According to MACE-MPA-0 (machine-learned potential), CdZn₃ (space group Imm2) (remark: doubtful: the cell and its end members may not have kept one structure) has an energy of mixing from Zn and Cd in the P63/mmc structure of 67.25 meV/atom.